DFT results

According to PBEsol, Re₂B₃ (rhenium boride) in P-3m1, trigonal has a cell volume per atom of 9.5 Å³ per atom. At the r²SCAN level, SrYScHf₂N₅ in R3m, rhombohedral shows an incompressibility of 195 GPa. According to r²SCAN, a neutral Fe vacancy in Mn2FeRh3 in P-3m1 (Fe-rich) has a formation energy E_f of 3.14 eV. According to HSE06, stannite-type Cu₂HgSiTe₄ has a computed energy band gap of 0.85 eV.